BiCa₂Mg₂P₂SbSr₂ in Cm
functional: DFT (r2SCAN)
mean distance from Sb to its 8 nearest neighbours: 3.203 Å
mean distance from Bi to its 8 nearest neighbours: 3.234 Å